* hexagonal BN, interstitial H (H_i), at the experimental lattice parameters, charge state +1: r²SCAN (remark: such values missed their lab check, which had only other elements) initial-state B 1s core-level binding-energy shift relative to the perfect crystal, averaged over 3 atoms 2.0 Å from the defect center 1.78 eV, initial-state B 1s BE shift vs. pristine bulk (one atom, 2.1 Å from defect center) 0.80 eV, initial-state B 1s BE shift vs. pristine bulk (one atom, 3.2 Å from defect center) 1.12 eV